First-principles data

r2SCAN+rVV10 shifted to the HSE06 gap run on Rb2PaUSe6 (Fm-3m, No. 225) finished: linear absorption coefficient (direct transitions, 589 nm) = 25 per μm, photovoltaic efficiency limit of a 0.5 μm film from direct optical transitions = 31.1 %
r2SCAN shifted to the HSE06 gap+SOC run on cubic cesium lead iodide finished: linear absorption coefficient (direct transitions, 589 nm) = 15 per μm, photovoltaic efficiency limit of a 0.5 μm film from direct optical transitions = 10.8 %
r2SCAN shifted to the HSE06 gap run on Nd3Cu3Sb4 (I-43d, No. 220) finished: linear absorption coefficient (direct transitions, 589 nm) = 62 per μm, photovoltaic efficiency limit of a 0.5 μm film from direct optical transitions = 11.4 %
r2SCAN+U shifted to the HSE06 gap run on KTl2MoF6 (Fm-3m, No. 225) finished: linear absorption coefficient (direct transitions, 589 nm) = 0.00 per μm, photovoltaic efficiency limit of a 0.5 μm film from direct optical transitions = 2.3 %
r2SCAN+U shifted to the HSE06 gap run on La2U2O7 (Fd-3m, No. 227) finished: linear absorption coefficient (direct transitions, 589 nm) = 5.7 per μm, photovoltaic efficiency limit of a 0.5 μm film from direct optical transitions = 25.1 %
r2SCAN+U shifted to the HSE06 gap run on CeMn3Cr4O12 (Im-3, No. 204) finished: linear absorption coefficient (direct transitions, 589 nm) = 0.00 per μm, photovoltaic efficiency limit of a 0.5 μm film from direct optical transitions = 2.1 %
r2SCAN shifted to the HSE06 gap run on HfRuTe (F-43m, No. 216) finished: linear absorption coefficient (direct transitions, 589 nm) = 5.2 per μm, photovoltaic efficiency limit of a 0.5 μm film from direct optical transitions = 21.5 %
r2SCAN shifted to the HSE06 gap+SOC run on Fr2AgBiBr6 (Fm-3m, No. 225) finished: linear absorption coefficient (direct transitions, 589 nm) = 0.00 per μm, photovoltaic efficiency limit of a 0.5 μm film from direct optical transitions = 9.5 %
r2SCAN shifted to the HSE06 gap run on MnCr2Se4 (Fd-3m, No. 227) finished: linear absorption coefficient (direct transitions, 589 nm) = 9.9 per μm, photovoltaic efficiency limit of a 0.5 μm film from direct optical transitions = 11.9 %
r2SCAN shifted to the HSE06 gap run on spinel mercury indium sulfide finished: linear absorption coefficient (direct transitions, 589 nm) = 4.8 per μm, photovoltaic efficiency limit of a 0.5 μm film from direct optical transitions = 22.3 %
r2SCAN shifted to the HSE06 gap run on MgV4S8 (F-43m, No. 216) finished: linear absorption coefficient (direct transitions, 589 nm) = 32 per μm, photovoltaic efficiency limit of a 0.5 μm film from direct optical transitions = 29.7 %
r2SCAN shifted to the HSE06 gap+SOC run on half-Heusler ThNiSn finished: linear absorption coefficient (direct transitions, 589 nm) = 54 per μm, photovoltaic efficiency limit of a 0.5 μm film from direct optical transitions = 3.3 %
r2SCAN+U shifted to the HSE06 gap run on KHg2UCl6 (Fm-3m, No. 225) finished: linear absorption coefficient (direct transitions, 589 nm) = 2.2 per μm, photovoltaic efficiency limit of a 0.5 μm film from direct optical transitions = 15.1 %
r2SCAN shifted to the HSE06 gap run on LiAgTe (F-43m, No. 216) finished: linear absorption coefficient (direct transitions, 589 nm) = 7.7 per μm, photovoltaic efficiency limit of a 0.5 μm film from direct optical transitions = 31.0 %
r2SCAN shifted to the HSE06 gap run on skutterudite iridium triphosphide finished: linear absorption coefficient (direct transitions, 589 nm) = 1.2 per μm, photovoltaic efficiency limit of a 0.5 μm film from direct optical transitions = 5.2 %
r2SCAN shifted to the HSE06 gap run on LiNbFeSi (F-43m, No. 216) finished: linear absorption coefficient (direct transitions, 589 nm) = 3.5 per μm, photovoltaic efficiency limit of a 0.5 μm film from direct optical transitions = 11.1 %
r2SCAN+rVV10 shifted to the HSE06 gap run on rock-salt MnTe (Fm-3m) finished: linear absorption coefficient (direct transitions, 589 nm) = 8.2 per μm, photovoltaic efficiency limit of a 0.5 μm film from direct optical transitions = 9.7 %
r2SCAN shifted to the HSE06 gap run on PtSnS (P213, No. 198) finished: linear absorption coefficient (direct transitions, 589 nm) = 33 per μm, photovoltaic efficiency limit of a 0.5 μm film from direct optical transitions = 22.8 %
r2SCAN shifted to the HSE06 gap run on luzonite-type In0.25Ga0.75P finished: linear absorption coefficient (direct transitions, 589 nm) = 0.96 per μm, photovoltaic efficiency limit of a 0.5 μm film from direct optical transitions = 18.8 %
r2SCAN shifted to the HSE06 gap run on SrAg3Ti4O12 (Im-3, No. 204) finished: linear absorption coefficient (direct transitions, 589 nm) = 53 per μm, photovoltaic efficiency limit of a 0.5 μm film from direct optical transitions = 19.7 %
r2SCAN shifted to the HSE06 gap run on barium digermanide (BaGe2) (P4332, No. 212) finished: linear absorption coefficient (direct transitions, 589 nm) = 65 per μm, photovoltaic efficiency limit of a 0.5 μm film from direct optical transitions = 12.1 %
r2SCAN shifted to the HSE06 gap run on LiScPdGe (F-43m, No. 216) finished: linear absorption coefficient (direct transitions, 589 nm) = 37 per μm, photovoltaic efficiency limit of a 0.5 μm film from direct optical transitions = 16.4 %
r2SCAN shifted to the HSE06 gap+SOC run on Bi3Al5S12 (Ia-3d, No. 230) finished: linear absorption coefficient (direct transitions, 589 nm) = 0.00 per μm, photovoltaic efficiency limit of a 0.5 μm film from direct optical transitions = 16.0 %
r2SCAN shifted to the HSE06 gap run on ZrIrBi (F-43m, No. 216) finished: linear absorption coefficient (direct transitions, 589 nm) = 11 per μm, photovoltaic efficiency limit of a 0.5 μm film from direct optical transitions = 28.1 %